{"compound": "HfN4Sc4", "space_group": "I4/m", "method": "the RPA on the bulk modulus (on r2SCAN's orbitals)", "bulk modulus by the RPA [GPa]": 183}
{"compound": "AsCuSe", "space_group": "Pbcn", "method": "r2SCAN meta-GGA", "formation energy [eV/atom]": -0.2}
{"compound": "Co2Fe", "space_group": "P4/mmm", "method": "r2SCAN meta-GGA", "largest atomic moment [μB]": 3.02, "magnetisation [T]": 2.29, "size of the spin polarisation at Fermi level [%]": 63, "lead of parallel spins over the best other order [meV per magnetic atom]": 278}
{"compound": "Sn5Te6", "space_group": "C2/m", "method": "the RPA on the volume (on r2SCAN's orbitals)", "volume by the RPA [Å³ per atom]": 31.78}
{"compound": "V3Zn", "space_group": "Cmmm", "method": "r2SCAN meta-GGA", "volume [Å³/atom]": 13}
{"compound": "BC4LiN4", "space_group": "P-43m", "method": "HSE06 hybrid DFT", "calculated band gap [eV]": 8.1}
{"compound": "CoNbO4", "space_group": "C2/m", "method": "BEEF-vdW", "density [g/cm³]": 4.90, "energy above competing phases [meV/atom]": 46}
{"compound": "AuFe2GaTe4", "space_group": "I-42m", "method": "UppASD on a fit to orders in HSE06", "Néel temperature that the spin dynamics takes [K]": 321, "width of the highest magnons' line at 300 K [THz]": 3.8}
{"compound": "NaIrF5", "space_group": "C2/c", "method": "r2SCAN meta-GGA", "volume [Å³/atom]": 15}
{"compound": "C3Cr2Tb2", "space_group": "C2/m", "system": "u: 3.2, double counting: fixed, bands: r2scan, kelvin: 600", "method": "r2SCAN+DMFT at 600 K with U = 3.2 eV and a fixed double counting", "remark": "4f levels left out", "magnetic ions' share of the states at the poorer edge of the gap by DMFT, taken as 0 if there is no gap or a wide band sets it [%]": 0.00}
{"compound": "HfWO4", "space_group": "Cmmm", "method": "r2SCAN meta-GGA", "formation energy [eV/atom]": -2.8}
{"compound": "B2 AuMg", "method": "r2SCAN meta-GGA", "net magnetic moment [μB/atom]": 0.0}
{"compound": "FeRhS4", "space_group": "P21/c", "method": "r2SCAN meta-GGA", "shear modulus [GPa]": 90, "Young's modulus [GPa]": 222}
{"compound": "MnP-type FeP", "space_group": "Pnma", "system": "(101)-oriented surface", "method": "r2SCAN meta-GGA", "surface energy [J/m2]": 1.8}
{"compound": "Hf2N", "space_group": "Pnnm", "method": "r2SCAN meta-GGA", "net magnetic moment [μB/atom]": 0.0}
{"compound": "CdNY3", "space_group": "Imma", "system": "(010)-oriented surface", "method": "r2SCAN meta-GGA", "surface energy [J/m2]": 1.2}